DFT results

MACE-MPA-0 (machine-learned potential) predicts that a Br-on-O substitution (site 1 of 3) in a sheet of arsenic dioxide (AsO₂) (1-in-16 replacement) has a substitutional energy of 1.2 eV.

DFT (PBEsol) predicts that a Hf-on-Zr substitution (8-fold site) in Ir₃Zr₅ (P6₃/mcm, No. 193) (1-in-20 replacement) has a substitutional energy of 0.0 eV.

r2SCAN meta-GGA gives an In-on-Bi substitution in Bi₃ScBa₄O₁₂ (Im-3m, No. 229) (1-in-6 replacement) a substitutional energy of -2.1 eV.

r2SCAN+rVV10 predicts that a Cl-on-Se substitution (site 2 of 3) in MoZrSe₃Te (P3m1, No. 156) (1-in-12 replacement) has a substitutional energy of 0.3 eV.

WC gives a Sn-on-Al substitution (site 1 of 2) in ordered Ga₀.₂₅Al₀.₇₅As (I-42m, No. 121) (1-in-15 replacement) (remark: doubtful: it includes the strain energy of another functional's geometry) a substitutional energy of 1.6 eV.

PET-OMat-S (machine-learned potential) gives a Mg-on-Cu substitution in NbCu₃S₃Se (R3m, No. 160) (1-in-12 replacement) a substitutional energy of -0.9 eV.

r2SCAN+SOC predicts that C substituting for P (site 1 of 2) in In2NP (P3m1) (1 in 8) (remark: doubtful: it includes the strain energy of another functional's geometry) has a substitutional energy of 2.4 eV.

rVV10 gives a Ta-on-Sb substitution (5-fold site) in Sb₂AsS₂ (C2/m, No. 12) (1-in-12 replacement) a substitutional energy of -0.7 eV.

MS-B86bl predicts that a P-on-Se substitution in 1T-tin(IV) selenide (P-3m1, No. 164) (1-in-18 replacement) (remark: doubtful: it includes the strain energy of another functional's geometry) has a substitutional energy of 2.1 eV.

HSE06 hybrid DFT gives an Al-on-Si substitution (5-fold site) in Mg₅Si₃ (Fmmm, No. 69) (1-in-12 replacement) a substitutional energy of 0.7 eV.

HSE06 hybrid DFT predicts that a Ga-on-Hg substitution in ordered Hg₀.₂₅Zn₀.₇₅Se (P3m1, No. 156) (1-in-4 replacement) has a substitutional energy of 0.2 eV.

DFT (PBEsol) predicts that a Te-on-Se substitution (next to 4 Zn) in ordered Cd₀.₁₂₅Zn₀.₈₇₅S₀.₇₅Se₀.₂₅ (P1, No. 1) (1-in-4 replacement) has a substitutional energy of 0.9 eV.

HSE06+D3(BJ) gives an As-on-Ge substitution in La₂GeI₂ (R-3m, No. 166) (1-in-7 replacement) (remark: doubtful: it includes the strain energy of another functional's geometry) a substitutional energy of -2.0 eV.

r2SCAN meta-GGA predicts that Pb substituting for Ge in Mg3PtAl3Ge2 (P-62m) (1 in 6) has a substitutional energy of 1.0 eV.

r2SCAN meta-GGA gives a Sn-on-Mo substitution in molybdenum mononitride (MoN) (P3m1, No. 156) (1-in-18 replacement) a substitutional energy of 3.5 eV.

DFT (PBEsol) predicts that an Al-on-Sn substitution in SnCaSr₂Te₄ (P2/m, No. 10) (1-in-4 replacement) has a substitutional energy of 0.9 eV.

DFT (PBEsol) gives a Ge-on-Bi substitution in BiAgMg (P4/nmm, No. 129) (1-in-8 replacement) a substitutional energy of 0.2 eV.

r2SCAN meta-GGA gives a Si-on-P substitution in H₂MnPCO₆ (C2/m, No. 12) (1-in-4 replacement) (remark: doubtful) a substitutional energy of -0.3 eV.

r2SCAN meta-GGA gives Cu substituting for Pt in a sheet of PtPdTe3S (1 in 4) (remark: doubtful: it includes the strain energy of another functional's geometry) a substitutional energy of 1.4 eV.

PET-OMat-S (machine-learned potential) predicts that Sb substituting for Zr in Pb2ZrTiO6 (Cm) (1 in 4) has a substitutional energy of 6.3 eV.

PET-OMat-S (machine-learned potential) gives a Mn-on-Ir substitution (next to 8 Ir and 4 Rh) in RhIr₆V (P4/mmm, No. 123) (1-in-24 replacement) a substitutional energy of -0.3 eV.

AM05 gives a Ta-on-Nb substitution (site 1 of 2) in Mo₄WNb₂ (R3m, No. 160) (1-in-8 replacement) (remark: doubtful: it includes the strain energy of another functional's geometry) a substitutional energy of -0.1 eV.

r2SCAN meta-GGA predicts that an O-on-N substitution (next to 4 Ge) in HfGe₅N₈ (R-3m, No. 166) (1-in-16 replacement) has a substitutional energy of -1.4 eV.

DFT (PBEsol) gives Fe substituting for Mn in TiMn2 (Fd-3m) (1 in 16) a substitutional energy of 0.0 eV.